DFT results

Task: estimate the HSE06 result for a nearest-neighbor H_i–Vac_Si pair in c-silicon (charge 0, spin 1/2, about Cs symmetry, nucleus: Si with 4 Si at 2.34 to 2.38 Å, 5.95 Å from the atom with the most spin, mean of 2 alike) (remark: the isotropic part lacks core polarization).
Answer: A_iso(²⁹Si) -15.3 MHz and ²⁹Si anisotropic hyperfine parameter b (with A∥ = a + 2b) -2.98 MHz